DFT results

We ran PBEsol on HSE06 geometries on bismuth replacing hafnium in baddeleyite-type hafnium oxide (charge 0, spin 1/2, about C1 symmetry, nucleus: O with 3 Hf at 2.11 to 2.24 Å and 1 Bi at 2.33 Å, 2.33 Å from the atom with the most spin) (remark: this charge is never the stable one) and found that its isotropic ¹⁷O hyperfine coupling a is -22.9 MHz, its axial ¹⁷O hyperfine coupling b (A∥ = a + 2b) is -9.65 MHz, its quadrupole coupling eQVzz/h of ¹⁷O is -1.93 MHz and its net spin on the atom (in its Voronoi cell) is 0.065 electrons.
When a pair made of germanium replacing aluminum and germanium replacing aluminum in α-alumina (space group R-3c, #167) (charge -1, spin 1/2, about C1 symmetry, nucleus: O with 3 Al at 1.81 to 1.97 Å and 1 Ge at 1.97 Å, 1.97 Å from the atom with the most spin) is calculated with r2SCAN on HSE06 geometries (remark: this charge is never the stable one; in a test radical the isotropic part was over 25% off the all-electron value), the isotropic ¹⁷O hyperfine coupling a is -115 MHz and the axial ¹⁷O hyperfine coupling b (A∥ = a + 2b) is -18.3 MHz.
When Si on Hf's site next to a vacancy of O in HfSiO4 (space group I41/amd) (charge +1, spin 1/2, about Cs symmetry, nucleus: O with 1 Si at 1.63 Å and 2 Hf at 2.20 to 2.23 Å, 1.63 Å from the atom with the most spin) is calculated with PBEsol on HSE06 geometries (remark: this charge is never the stable one), the isotropic ¹⁷O hyperfine coupling a is -61.0 MHz, the axial ¹⁷O hyperfine coupling b (A∥ = a + 2b) is -14.1 MHz, the quadrupole coupling eQVzz/h of ¹⁷O is 3.32 MHz and the net spin on the atom (in its Voronoi cell) is 0.092 electrons.
We ran PBEsol on HSE06 geometries on a pair made of calcium replacing yttrium and germanium replacing yttrium in cubic yttrium oxide (charge +1, spin 1/2, on the Y site with 6 O at a mean 2.28 Å and the Y site with 6 O at a mean 2.28 Å, about C1 symmetry, nucleus: O with 4 Y at 2.20 to 2.36 Å, 2.75 Å from the atom with the most spin) and found that its isotropic ¹⁷O hyperfine coupling a is -10.3 MHz, its axial ¹⁷O hyperfine coupling b (A∥ = a + 2b) is -16.8 MHz, its quadrupole coupling eQVzz/h of ¹⁷O is 1.25 MHz and its net spin on the atom (in its Voronoi cell) is 0.108 electrons.
We ran PBEsol on HSE06 geometries on a pair made of tantalum replacing zirconium and the oxygen self-interstitial in monoclinic zirconia (charge 0, spin 1/2, about C1 symmetry, nucleus: O with 3 Zr at 2.04 to 2.18 Å, 2.56 Å from the atom with the most spin) (remark: this charge is never the stable one) and found that its isotropic ¹⁷O hyperfine coupling a is -5.79 MHz, its axial ¹⁷O hyperfine coupling b (A∥ = a + 2b) is -6.31 MHz, its quadrupole coupling eQVzz/h of ¹⁷O is -0.67 MHz and its net spin on the atom (in its Voronoi cell) is 0.039 electrons.
When yttrium replacing titanium in rutile (titanium dioxide) (charge 0, spin 1/2, about C1 symmetry, nucleus: O with 2 Ti at 1.89 to 1.90 Å and 1 Y at 2.18 Å, 2.67 Å from the atom with the most spin) is calculated with PBEsol on HSE06 geometries, the isotropic ¹⁷O hyperfine coupling a is -2.84 MHz, the axial ¹⁷O hyperfine coupling b (A∥ = a + 2b) is -6.16 MHz, the quadrupole coupling eQVzz/h of ¹⁷O is -1.05 MHz and the net spin on the atom (in its Voronoi cell) is 0.038 electrons.
When vanadium replacing zinc in zincite (zinc oxide) (charge +1, spin 1, about C3v symmetry, nucleus: O with 4 Zn at 1.96 to 1.98 Å, 3.8 Å from the atom with the most spin, mean of 6 alike) is calculated with r2SCAN on HSE06 geometries (remark: in a test radical the isotropic part was over 25% off the all-electron value), the isotropic ¹⁷O hyperfine coupling a is -0.44 MHz and the axial ¹⁷O hyperfine coupling b (A∥ = a + 2b) is -0.16 MHz.
We ran PBEsol on HSE06 geometries on a pair made of silicon replacing gallium and zinc replacing gallium in beta-gallium oxide (charge +1, spin 1/2, on the Ga site with 4 O at a mean 1.84 Å and the Ga site with 4 O at a mean 1.84 Å, about C1 symmetry, nucleus: O with 2 Ga at 1.91 to 2.03 Å and 1 Zn at 2.02 Å, with the most spin) and found that its isotropic ¹⁷O hyperfine coupling a is -35.2 MHz, its axial ¹⁷O hyperfine coupling b (A∥ = a + 2b) is -80.4 MHz, its quadrupole coupling eQVzz/h of ¹⁷O is -4.91 MHz and its net spin on the atom (in its Voronoi cell) is 0.523 electrons.
We ran HSE on a pair made of fluorine replacing oxygen and scandium replacing magnesium in B1 magnesium oxide (charge +1, spin 1/2, about C2v symmetry, nucleus: O with 5 Mg at 2.04 to 2.13 Å and 1 Sc at 2.20 Å, 2.2 Å from the atom with the most spin, mean of 2 alike) and found that its isotropic ¹⁷O hyperfine coupling a is 0.33 MHz, its axial ¹⁷O hyperfine coupling b (A∥ = a + 2b) is -4.78 MHz, its quadrupole coupling eQVzz/h of ¹⁷O is -0.49 MHz, its field-gradient asymmetry η is 0.20, its net spin on the atom (in its Voronoi cell) is 0.042 electrons and its net p spin on the atom (in its PAW sphere) is 0.012 electrons.
When a pair made of lithium replacing zinc and antisite zinc on the gallium sublattice in monoclinic InGaZnO4 (IGZO) (space group P2/m, #10) (Ga and Zn ordered in rows, charge -1, spin 1/2, about C1 symmetry, nucleus: O with 2 Ga at 1.85 to 1.90 Å and 1 Zn at 1.99 Å, 2.83 Å from the atom with the most spin) is calculated with HSE, the isotropic ¹⁷O hyperfine coupling a is -4.50 MHz, the axial ¹⁷O hyperfine coupling b (A∥ = a + 2b) is -5.08 MHz, the quadrupole coupling eQVzz/h of ¹⁷O is 5.85 MHz, the field-gradient asymmetry η is 0.59, the net spin on the atom (in its Voronoi cell) is 0.025 electrons and the net s spin on the atom (in its PAW sphere) is 0.001 electrons.
When a pair made of nitrogen replacing oxygen and nitrogen replacing oxygen in ordered Hf0.5Zr0.5O2 (space group Pc, #7) (polar orthorhombic phase, Hf and Zr in alternate (001) planes, charge +3, spin 1/2, on the O site with 2 Hf and 1 Zr at a mean 2.11 Å and the O site with 2 Hf and 2 Zr at a mean 2.19 Å, about C1 symmetry, nucleus: O with 2 Hf at 2.04 to 2.15 Å and 1 Zr at 2.18 Å, 2.61 Å from the atom with the most spin) is calculated with HSE, the isotropic ¹⁷O hyperfine coupling a is -9.94 MHz, the axial ¹⁷O hyperfine coupling b (A∥ = a + 2b) is -3.91 MHz, the quadrupole coupling eQVzz/h of ¹⁷O is 1.02 MHz, the field-gradient asymmetry η is 0.74, the net spin on the atom (in its Voronoi cell) is 0.023 electrons and the net s spin on the atom (in its PAW sphere) is 0.001 electrons.
We ran PBEsol on HSE06 geometries on rhodium replacing germanium in rutile germanium dioxide (space group P42/mnm, #136) (charge 0, spin 1/2, about D2h symmetry, nucleus: O with 2 Ge at 1.88 Å and 1 Rh at 1.93 Å, 1.93 Å from the atom with the most spin, mean of 2 alike) and found that its isotropic ¹⁷O hyperfine coupling a is -3.30 MHz, its axial ¹⁷O hyperfine coupling b (A∥ = a + 2b) is -15.5 MHz, its quadrupole coupling eQVzz/h of ¹⁷O is 6.58 MHz and its net spin on the atom (in its Voronoi cell) is 0.097 electrons.
When a pair made of hafnium replacing lanthanum and a lanthanum vacancy in hexagonal lanthanum oxide (space group P-3m1, #164) (charge +1, spin 1/2, about C1 symmetry, nucleus: O with 1 O at 1.33 Å and 5 La at 2.75 to 2.95 Å, 1.33 Å from the atom with the most spin) is calculated with PBEsol on HSE06 geometries (remark: a lower, rearranged state exists), the isotropic ¹⁷O hyperfine coupling a is -14.4 MHz, the axial ¹⁷O hyperfine coupling b (A∥ = a + 2b) is -60.0 MHz and the net spin on the atom (in its Voronoi cell) is 0.357 electrons.
When F on O's site next to O on N's site in Si2N2O (space group Cmc21) (charge +1, spin 1/2, about C1 symmetry, nucleus: O with 2 Si at 1.60 to 1.63 Å, 3.78 Å from the atom with the most spin) is calculated with DD-PBE0 on HSE06 geometries (remark: this charge is never the stable one), the isotropic ¹⁷O hyperfine coupling a is -5.17 MHz, the axial ¹⁷O hyperfine coupling b (A∥ = a + 2b) is -0.50 MHz, the quadrupole coupling eQVzz/h of ¹⁷O is -5.22 MHz and the net spin on the atom (in its Voronoi cell) is 0.003 electrons.
When Sn on In's site next to interstitial O in bixbyite In2O3 (space group Ia-3) (charge 0, spin 1/2, on the In site with 6 O at a mean 2.19 Å, about C1 symmetry, nucleus: O with 1 Sn at 2.08 Å, 2 In at 2.09 to 2.16 Å and 1 O at 2.14 Å, 2.14 Å from the atom with the most spin) is calculated with r2SCAN on HSE06 geometries (remark: this charge is never the stable one; in a test radical the isotropic part was over 25% off the all-electron value), the isotropic ¹⁷O hyperfine coupling a is -87.3 MHz and the axial ¹⁷O hyperfine coupling b (A∥ = a + 2b) is -60.0 MHz.
When a pair made of aluminum replacing titanium and an oxygen vacancy in tetragonal strontium titanate (space group I4/mcm, #140) (charge +2, spin 1/2, on the O site with 4 Sr and 2 Ti at a mean 2.49 Å, about C1 symmetry, nucleus: O with 1 Al at 1.85 Å, 1 Ti at 1.93 Å and 3 Sr at 2.74 to 2.85 Å, 2.64 Å from the atom with the most spin, mean of 2 alike) is calculated with DD-PBE0 on HSE06 geometries (remark: some of the distortion may be the host's own), the isotropic ¹⁷O hyperfine coupling a is -0.90 MHz, the axial ¹⁷O hyperfine coupling b (A∥ = a + 2b) is -3.00 MHz, the quadrupole coupling eQVzz/h of ¹⁷O is -1.54 MHz and the net spin on the atom (in its Voronoi cell) is 0.015 electrons.
We ran PBEsol on HSE06 geometries on a pair made of fluorine replacing oxygen and hafnium replacing silicon in low quartz (silica) (charge 0, spin 1/2, about C1 symmetry, nucleus: O with 2 Si at 1.62 Å, 1.62 Å from the atom with the most spin, the higher in isotropic coupling's size of 2 such) (remark: this charge is never the stable one) and found that its isotropic ¹⁷O hyperfine coupling a is -64.2 MHz, its axial ¹⁷O hyperfine coupling b (A∥ = a + 2b) is -16.7 MHz, its quadrupole coupling eQVzz/h of ¹⁷O is -4.54 MHz and its net spin on the atom (in its Voronoi cell) is 0.109 electrons.